Simulation summary

Crystal	Method	Nearest surface Si distance from adsorbate Ir [Å]	Shortest adsorbate-surface Ir-Ir bond length [Å]	Longest Ir-C bond length in the adsorbate [Å]	Longest C–C bond in the adsorbed species [Å]
Ir(C2H4)Cp adsorbed on Si-terminated IrSi(011) (axes b < a < c)	rev-vdW-DF2	2.47	3.02	2.40	1.44